DFT results

monoclinic Nb$_6$C$_5$, vanadium at the niobium position (site 1 of 2), 1 in 18
functional: HSE06
substitution energy: 0.59 eV

MgFeBi$_2$O$_6$ in No. 146, arsenic at the bismuth position (site 2 of 2), 1 in 8
functional: PBEsol
remark: doubtful: the cells may differ in a second way, such as a distortion that only some of them made, so their differences needn't come from the stated change
substitution energy: 2.70 eV

ZnIn$_2$ in No. 225, germanium at the indium position, 1 in 16
functional: MACE-MPA-0 (machine-learned potential)
substitution energy: 0.34 eV

BaSrHfZrO$_6$ in No. 4, rubidium at the barium position, 1 in 4
functional: MACE-MPA-0 (machine-learned potential)
substitution energy: 3.24 eV